[r2SCAN+SOC] V₉Se₈ (space group P1, No. 1), Bi replacing Se (site 2 of 8), 1 in 16 (remark: doubtful: it includes the strain energy of another functional's geometry): energy of substitution = 2.49 eV
[r2SCAN] Sc3In5 (space group Cmmm), Al substituting for In (site 3 of 3), 1 in 20: energy of substitution = 0.21 eV
[r2SCAN+rVV10] Ba₃SiO₅ (space group I4/mcm, No. 140), Re replacing Si, 1 in 4: energy of substitution = 7.04 eV
[r2SCAN+rVV10] Ta₂NbMoC₃ (space group R3m, No. 160), Mn replacing Ta (3-fold site), 1 in 8: energy of substitution = 0.39 eV